1. aqueous conversion of [Sc(HO2)2(H2O)4]⁺ (distorted dodecahedral, singlet, ligand bound by 2 O and 2 OH, protonated at coordinated O ×2) to [Sc(HO2)2(H2O)3]⁺ (pentagonal bipyramidal, singlet, ligand bound by 2 O and 2 OH, protonated at coordinated O ×2), balanced by liquid water; ligand, in any protonation state: peroxide: LC-ωPBE-D3(BJ)/SMD//B3LYP-D4 with no outer waters (remark: not checked against measurements) standard Gibbs energy change at 25 °C 0.8 kJ/mol
2. Si(100)-(2×1):F with one F on each dimer atom, etch step (*Ge)SiF3 + *Ge-F → *Ge + *Ge + SiF4(g) (SiF4 leaving, with a neighbour's F; once the site has reacted with 2 F2; Ge in place of three of the site's Si neighbours), periodic surface cell, 1.18 nm² in area: HSE06-D3(BJ)//r²SCAN+rVV10 with a ωB97M-V cluster correction (remark: r2SCAN+rVV10 missed its lab check on desorption) reaction energy (to the separated products) 0.08 eV, desorption energy of the gaseous product 0.37 eV
3. vacuum-separated Hf0.5Zr0.5O2 (-111) slab containing 6 cation layers and constructed from the monoclinic structure (space group P21/c), Hf and Zr in alternate planes, bare, doped with 2 Gd for Hf and 1 O vacancy per 44 Å² cell, dopants in the second cation layer: LDA on r²SCAN+rVV10 geometries (remark: the same calculation in r2SCAN+rVV10 missed its lab check; includes a move of the O vacancy to the surface) segregation energy from the film's middle (negative if favorable) -0.615 eV per Gd
4. surface reaction CH2CH* → C2H2* + H* on the Si-terminated PtSi(011) surface (axes b < a < c): optB88-vdW//rev-vdW-DF2 (remark: the same calculation in rev-vdW-DF2 missed its lab check) activation barrier from the adsorbed reactant 1.58 eV
5. Cu_5 on α-cristobalite SiO2(101) with 4.9 Cl/nm², minimum-energy configuration found, non-reacted with the surface: rev-vdW-DF2 (remark: the same calculation in r2SCAN+rVV10 missed its lab check; rests on an intact structure that is metastable against reacting with the surface) energy to detach one atom as an isolated adatom 1.92 eV
6. a-InGaZnO4 at a low density of 5.53 g/cm³, O atom (bonded to 1 In, 1 Ga and 1 Zn; 3.14 Å from the defect) at an O vacancy holding one H (charge -1; as H on metal; the missing O was bonded to 2 In, 1 Ga and 1 Zn; nearest metals Zn at 1.9 Å, Ga at 2.0 Å, In at 2.6 Å, In at 2.8 Å and Ga at 3.2 Å): r²SCAN (remark: not checked against measurements; a learned potential made the glass; metals trap two of the electrons, and in HSE06 such forms are almost never as stable as charge +1; without the cell's charged background, about 0.2 eV higher per unit of positive charge; with the core hole its sign may differ) initial-state O 1s binding-energy shift (relative to its element's mean in the defect-free film) 0.20 eV, initial-state O 1s binding-energy shift (relative to the same atom without the defect) -0.04 eV
7. free-standing (001) slab of tetragonal (P42/nmc) HfO2 with 4 cation layers, hkl relative to a 3.6 Å × 3.6 Å × 5.2 Å cell, unpassivated: r²SCAN+rVV10 (remark: not checked against measurements; it may have no barrier to the lower form; only metastable) effective coordination number in cation layer 1 (counted from the surface, mean of both faces) 4.6, effective coordination number in cation layer 2 (counted from the surface, mean of both faces) 5.6
8. gas-phase ion-pair formation e⁻ + AlCl2(OMe) → AlCl2⁻ + OCH3⁺ (rearranged) + e⁻: B2GP-PLYP-D3(BJ)//ωB97X-D3(BJ) (remark: not checked against measurements) thermochemical threshold energy at 0 K 9.77 eV
9. p(2×1)-O/Mo(110) (0.5 ML, threefold hollow), C atom (in C9H17N2Zr; bonded to 3 H and N; one of 4 alike) of reacted ZrCp(NMe2)3 (split into C9H17N2Zr (on Mo and O) and C2H6N (on Mo)), at a coverage of 0.89/nm²: PBEsol ΔSCF on r²SCAN+rVV10 geometries (remark: its lab check passed, but had no case like this; other products may be lower) core-level C 1s binding energy (from the Fermi level, calibrated to one measured line) 285.14 eV
10. HfO2/SiO2 on Si0.75Ge0.25(001) strained to Si, Si atom (bonded to 2 Si at 2.34 Å and 2 Ge at 2.38 to 2.39 Å; 3.3 Å from the defect's centre; 7.2 Å into the Si0.75Ge0.25 from the Si0.75Ge0.25/SiO2 interface at the channel's upper face) at interstitial H (charge +1; 6.6 Å into the Si0.75Ge0.25 from the Si0.75Ge0.25/SiO2 interface at the channel's lower face) in a stack: HSE06 ΔSCF (remark: atoms' shifts narrowly missed their lab check; one small model of the interface; the alloy is an ordered stand-in; the frozen core made Si's shifts 12% too large in test molecules) core-level Si 2p binding-energy shift (relative to the same atom without the defect) 0.39 eV
11. CaF2 (Fm-3m, No. 225), substitutional scandium on the calcium site, Δμ_i = 0 for all elements, relative to the elemental phases: HSE (remark: a hybrid suits this metal reservoir poorly; not checked against measurements) formation energy with Fermi level in mid gap -1.04 eV, most stable charge with Fermi level in mid gap 1 e, formation energy with Fermi level at valence band top (charge +1) -5.76 eV, formation energy with Fermi level at valence band top (charge 0) 1.83 eV, formation energy with Fermi level at valence band top (charge -2) 20.60 eV
12. (110) slab in vacuum with 6 cation layers cleaved from bulk α-PbO2-type TiO2 (space group Pbcn), hkl relative to a 4.5 Å × 5.5 Å × 4.9 Å cell, unpassivated: PBEsol on r²SCAN+rVV10 geometries (remark: not checked against measurements) surface energy (mean of both faces) 1.0 J/m2, magnitude of the difference between its faces' vacuum levels 0.00 eV
13. HCl on clean diamond(100) with an (2×1) reconstruction of unbuckled dimers, coverage 0.99 per nm², reacted: split into Cl (on C) and H (on C), 1 Cl-H bond opened: rev-vdW-DF2//r²SCAN+rVV10 (remark: the same calculation in r2SCAN+rVV10 missed its lab check; other products may be lower) reactive adsorption energy from the gas (negative if exothermic) -2.28 eV
14. amorphous multicomponent oxide with In, Ga and Zn cations in a mole ratio of 2:1:1, Zn atom (bonded to 4 O; 1.97 Å from the defect) at an O vacancy (charge 0; the missing O was bonded to 1 In, 1 Ga and 1 Zn; nearest metals Ga at 1.5 Å, In at 1.7 Å, Zn at 2.0 Å, Ga at 3.1 Å and Zn at 3.5 Å): LAK on r²SCAN geometries (remark: such values missed their lab check; a learned potential made the glass) quadrupole coupling C_Q of ⁶⁷Zn -21.3 MHz
15. (2×1)-reconstructed Si0.5Ge0.5(100) surface with each dimer atom capped by a single hydrogen atom, reaction Si-H* + SiH(NMe2)3 → Si-SiH(NMe2)2* + HNMe2 (ligand exchange on a hydrogen-ended surface), slab model with a 1.22 nm² lateral cell: HSE06-D3(BJ)//r²SCAN+rVV10 (remark: not checked against measurements; includes a rearrangement after desorption; one random arrangement of the alloy) desorption energy of the gaseous product -0.20 eV
16. lone rhodium atom on a free-standing one-layer 1H-WS2 membrane with a small pore of two neighbouring missing S columns: RPBE on r²SCAN+rVV10 geometries (remark: the same calculation in r2SCAN+rVV10 missed its lab check) binding energy (at its deepest site, against the free atom, positive if bound) 4.07 eV, energy relative to the free atom (at the transition state for passing through) -1.56 eV, energy relative to an adatom on the pristine sheet (at its deepest site) -2.03 eV, energy relative to an adatom on the pristine sheet (at the transition state for passing through) 0.49 eV
17. La-substituted polar orthorhombic Hf0.5Zr0.5O2 with La on 6.25% of cation sites and 1.56% of the O sites vacant to compensate it, ε_biax = -2%, (001) film, one Hf15Zr15La2O63 SQS, monodomain, axes: 1 long, 3 along P (P = 0 in fluorite): r²SCAN+rVV10 clamped-ion elastic constant C33 437 GPa
18. gas-phase reaction In(nacnac) → In + nacnac, nacnac: N,N'-dimethyl-2,4-pentanediiminato: PBE0-D3(BJ) In-N distance to the leaving ligand in the reactant 2.258 Å, total Wiberg-Mayer bond order to the leaving ligand 1.12, Bader charge on the leaving ligand in the reactant -0.62 e, electronic dissociation energy to unrelaxed fragments 387 kJ/mol
19. HfCp2Me2 adsorbed on amorphous Si2N2O with 1.7 NH2, 3.4 OH and 3.4 NH per nm², coverage 0.85 × 10¹⁴ cm⁻², molecular state: r²SCAN+rVV10 (remark: one small patch, and a learned potential made the glass; the surface is metastable, as it has a lower form) shortest nonbonded distance from adsorbate C to surface H 2.33 Å, largest change in Hf-C bond length on adsorption 0.040 Å
20. Pt(111) with adsorbed NHNH: detailed balance with unit sticking on r²SCAN+rVV10//rev-vdW-DF2 (remark: the same calculation in rev-vdW-DF2 missed its lab check on binding energies) log10 of the desorption rate constant in s⁻¹ (200 °C) -2.7, log10 of the desorption rate constant in s⁻¹ (300 °C) 0.7, log10 of the desorption rate constant in s⁻¹ (400 °C) 3.2
21. Cl-covered Si(001)-2×1, with one C atom just under the site, reaction SiCl2(g) + Cl* → SiCl3* (insertion in a surface bond) at a surface Si atom, 2.36 nm² cell: ωB97M-V//r²SCAN+rVV10 (remark: not checked against measurements) activation barrier (from the adsorbed state) 0.44 eV, transition-state energy (relative to the separated reactants) 0.09 eV, reverse barrier 1.28 eV, overall barrier (largest rise from any state to a later one) 0.44 eV
22. gaseous Ir(PF3)3, name: tris(trifluorophosphine)iridium: ωB97X-D3(BJ) zero-point energy 0.880 eV
23. second transition state in the aqueous oxidation of the Ge-Si bond of GeH2(SiH3)-SiH3 (a cluster model of SiGe) by HO2⁻, 3 further explicit waters, etchant at 1 mol/L, multistep oxidation; at this point: Ge-O forms, Ge-Si breaks and O-O breaks: B3LYP-D4/C-PCM Ge-Si distance (bond to the leaving group) 2.594 Å, magnitude of the imaginary frequency 388 cm-1, Ge-O distance (forming bond) 2.680 Å, angle between the forming bond and the bond to the leaving group 39 degrees
24. gaseous TeCl(OiPr), name: chloro(isopropoxo)tellurium: ωB97M-V//ωB97X-D3(BJ) Te 5p share of the orbital emptied by vertical ionization 81 %, Cl 3p share of the orbital emptied by vertical ionization 11 %, O 2p share of the orbital emptied by vertical ionization 5 %, root-mean-square radius of the orbital emptied by vertical ionization 1.8 Å